{"formula": "CuAgW(110) slab", "sg": "I4mm", "case": "13.5 Å thin film", "xc": "DFT-PBEsol", "density of states within about 0.2 eV of the Fermi level [states/eV per atom]": 0.661}
{"formula": "NiMo2W3", "sg": "Amm2", "xc": "DFT-PBEsol", "density of states within about 0.2 eV of the Fermi level [states/eV per atom]": 0.833, "shear modulus (Hill average) [GPa]": 93.01, "Young's modulus (Hill average) [GPa]": 251.7, "Poisson's ratio (Hill average)": 0.353, "longitudinal speed of sound in a polycrystal [km/s]": 5.221, "transverse speed of sound in a polycrystal [km/s]": 2.489}
{"formula": "Ga3PdSc4(110) slab", "sg": "P4/mmm", "case": "11.7 Å thin film", "xc": "HSE12", "density of states within about 0.2 eV of the Fermi level [states/eV per atom]": 0.392}
{"formula": "Pd2LaMg2(100) slab", "sg": "I4/mmm", "case": "4.1 Å thin film", "xc": "optB88-vdW", "density of states within about 0.2 eV of the Fermi level [states/eV per atom]": 0.439}
{"formula": "ScLa4Mg3", "case": "film with its surfaces parallel to the (110) planes, thickness ≈ 11 Å", "xc": "HSE03", "density of states within about 0.2 eV of the Fermi level [states/eV per atom]": 0.899}
{"formula": "RuWTi2(110) slab", "sg": "P4/mmm", "case": "8.7 Å thin film", "xc": "DFT-HSE06", "density of states within about 0.2 eV of the Fermi level [states/eV per atom]": 0.892}
{"formula": "MnRhPtAl", "sg": "F-43m", "case": "(110) surface, 8.6 Å film", "xc": "DFT-PBEsol", "density of states within about 0.2 eV of the Fermi level [states/eV per atom]": 0.458, "spin polarisation near the Fermi level [%]": 1.12, "largest spin moment on one atom [μB]": 3.800}
{"formula": "NiMg5", "sg": "P4/mmm", "xc": "MVS", "density of states within about 0.2 eV of the Fermi level [states/eV per atom]": 0.349}
{"formula": "Ge3C2(110) slab", "sg": "Imm2", "case": "4.9 Å thin film", "xc": "DFT-r2SCAN", "density of states within about 0.2 eV of the Fermi level [states/eV per atom]": 0.314}
{"formula": "orthorhombic VSmO3(001) slab", "case": "5.4 Å thin film", "xc": "PBEsol+SOC", "density of states within about 0.2 eV of the Fermi level [states/eV per atom]": 1.462, "largest spin moment on one atom [μB]": 5.325, "largest orbital moment on one atom, in size [μB]": 1.530}
{"formula": "Ga2Mg4N(110) slab", "sg": "I41/amd", "case": "4.5 Å thin film", "xc": "DFT-HSE06", "remark": "doubtful", "density of states within about 0.2 eV of the Fermi level [states/eV per atom]": 0.149}
{"formula": "Mg3ZrCu4", "sg": "R-3m", "xc": "DFT-r2SCAN", "density of states within about 0.2 eV of the Fermi level [states/eV per atom]": 0.409}